DFT results

Formula  Space group  Theory  Remark  Total magnetic moment per atom [μB/atom]
LaIr2Ga2  I4/mmm  DFT-PBE  -  0.0
YSCl  Pmmn  r2SCAN+rVV10  -  0.0
K2TeSe2  Pmmn  DFT-r2SCAN  -  0.0
Na2NiIrH6  Fm-3m  DFT-r2SCAN  the magnetic order is undecided  0.0